DFT results

| compound | symmetry | case | theory | remark | result | experiment |
|---|---|---|---|---|---|---|
| MgSnGe4O6 | Pmm2 | - | rVV10 | doubtful: the cell and its end members may not have kept one structure | formation energy referenced to the Pmm2 phases of MgSn5O6 and MgGe5O6 0.907 meV per atom | - |
| NaNbO3 | C2/c | - | SCAN | doubtful: it includes the strain energy of another functional's geometry | E_f -2.6 eV per atom | NaNbO3 (Pbcm): formation enthalpy = -2.7277 eV/atom (298 K) |
| Ga2TeSe | P-6m2, #187 | Sb atom occupying a Te lattice site (Sb_{Te}), sublattice concentration 1/8 | SevenNet-0+D3(BJ) (machine-learned potential) | - | substitution energy E_sub 0.8 eV | - |
| ZrSiC2 | R3m, #160 | Al atom occupying a Si lattice site (Al_{Si}), sublattice concentration 1/7 | DFT-PBEsol | - | substitution energy E_sub 0.8 eV | - |